Calculated properties

Crystal, Case, Method, Remark, E_mix (reference: WTe2 and WS2 sheets of the same type) [meV per atom]
ordered WTe0.75S1.25, isolated sheet, DFT-PBE, doubtful: it includes the strain energy of another functional's geometry, -30.69
W3TeS5, isolated sheet, DFT-PBEsol, doubtful: the cell and its end members may not have kept one structure, 10.37